Calculated properties

PET-OMat-S (machine-learned potential) predicts that cubic Pd₃Fe (Pm3̄m, #221) (on the lattice of Ni3Fe) has a G_VRH of 190.5 GPa, a Young's modulus E in the Hill approximation of 521.9 GPa, an elastic stiffness constant C11 of 799.5 GPa, an elastic stiffness constant C12 of 600.6 GPa, an elastic stiffness constant C44 of 294.0 GPa and a Poisson's ratio νH in the Hill approximation of 0.370.

PET-OMat-S (machine-learned potential) gives orthorhombic CoPtPdNi (Cmmm, #65) a G_VRH of 69.66 GPa and a Young's modulus E in the Hill approximation of 185.1 GPa.

PET-OMAD-S (machine-learned potential) gives rhombohedral potassium niobium oxide a G_VRH of 43.76 GPa, a Young's modulus E in the Hill approximation of 117.3 GPa, a Poisson's ratio νH in the Hill approximation of 0.341, a longitudinal wave speed cL in a polycrystal of 6.244 km s⁻¹, a transverse wave speed cT in a polycrystalline solid of 3.069 km s⁻¹ and a Debye temperature (elastic) of 437.9 K.

DFT-LDA predicts that rock-salt SnSe (Fm-3m) has a G_VRH of 33.34 GPa, a Young's modulus E in the Hill approximation of 84.15 GPa, an elastic stiffness constant C11 of 154.1 GPa, an elastic stiffness constant C12 of 11.32 GPa, an elastic stiffness constant C44 of 18.90 GPa and a Poisson's ratio νH in the Hill approximation of 0.262. Experiment gives SnSe (α, Pnma) a shear modulus of 16 GPa, a Young's modulus of 39 GPa and a Poisson's ratio of 0.22.

MACE-MPA-0 (machine-learned potential) predicts that cubic KScTi₂O₆ (Fm3̄m, #225) has a G_VRH of 98.96 GPa, a Young's modulus E in the Hill approximation of 251.3 GPa, an elastic stiffness constant C11 of 348.8 GPa, an elastic stiffness constant C12 of 98.63 GPa, an elastic stiffness constant C44 of 84.56 GPa and a Poisson's ratio νH in the Hill approximation of 0.270.

PET-OMAD-S (machine-learned potential) predicts that rhombohedral ordered In₀.₄Ga₀.₆P (R3m, #160) has a G_VRH of 36.58 GPa, a Young's modulus E in the Hill approximation of 93.72 GPa, an elastic stiffness constant C11 of 125.3 GPa, an elastic stiffness constant C12 of 46.21 GPa, an elastic stiffness constant C13 of 39.00 GPa and an elastic stiffness constant C33 of 143.0 GPa.

PET-OMAD-S (machine-learned potential) predicts that hexagonal NaMo₃O₉ (P6/mmm, #191) has a G_VRH of 92.73 GPa, a Young's modulus E in the Hill approximation of 234.2 GPa, an elastic stiffness constant C11 of 326.9 GPa, an elastic stiffness constant C12 of 102.7 GPa, an elastic stiffness constant C13 of 32.74 GPa and an elastic stiffness constant C33 of 498.9 GPa.

SevenNet-l3i5 (machine-learned potential) gives TiSiO4 (F-43m) a G_VRH of 24.25 GPa, a Young's modulus E in the Hill approximation of 67.55 GPa, an elastic stiffness constant C11 of 126.2 GPa, an elastic stiffness constant C12 of 94.51 GPa and an elastic stiffness constant C44 of 32.29 GPa.